Formula, Symmetry, System, Theory, Remark, Formation energy [eV], measured
C-type yttria, -, "neutral lithium interstitial, 40-atom supercell, Y-rich conditions", DFT-PBEsol, -, 1.43, -
Cu2GaBSe4, I-4, "neutral Ga vacancy, 32-atom cell, from the pure elements", PET-MAD-S 1.6 (machine-learned potential), -, 2.32, -
PbSiGe2, "Pmn2_1, #31", "neutral vacant germanium site (next to 1 Pb and 3 Si), 32-atom cell, chemical potentials of the pure elements", DFT-PBE, -, 1.30, -
Co, Fm-3m, "neutral Co vacancy, 27-atom cell, from the pure elements", MEAM (force field), -, 1.56, "Co (fcc, Fm-3m): vacancy formation energy = 1.25 eV (polycrystal, 833 to 1333 K, inferred from quenched-in internal friction, attribution to single vacancies uncertain, quenching)"
ordered Pb2AlTa0.5Nb0.5O6, "I4/mmm, #139", "neutral vacant oxygen site (next to 1 Al and 1 Nb), 40-atom cell, chemical potentials of the pure elements", DFT-r2SCAN, doubtful: it includes the strain energy of another functional's geometry, 5.61, -
Ge3C, "P6_3mc, #186", "neutral vacant germanium site (next to 3 C), 32-atom supercell, Ge-rich conditions", DFT-PBEsol, -, -0.15, -
Cu2ThH2, "P6/mmm, #191", "neutral vacant copper site, 30-atom cell, chemical potentials of the pure elements", DFT (LDA), doubtful: it includes the strain energy of another functional's geometry, 0.91, -
Zn2MgS2Se, "P3m1, #156", "neutral magnesium self-interstitial, +1.5% biaxial strain in the (0001) plane of the ordered structure, 24-atom supercell, referenced to the pure elements", AM05, doubtful: it includes the strain energy of another functional's geometry, 1.53, -
VTi2CN2, "P3m1, #156", "neutral vacant titanium site (next to 6 N), 24-atom cell, chemical potentials of the pure elements", PET-OMAD-S (machine-learned potential), -, 3.90, -
Zr, Fm-3m, "neutral H interstitial, 27-atom cell, from the pure elements", DFT-PBEsol, -, -0.76, -
W2Nb3C2N3, "P3m1, #156", "neutral oxygen interstitial, 40-atom cell, chemical potentials of the pure elements", DFT-PBE, -, 3.71, -
Al3In3As2Sb4, "P3m1, #156", "neutral arsenic-on-antimony antisite (site 2 of 4), 48-atom cell, chemical potentials of the pure elements", DFT-PBEsol, -, -0.32, -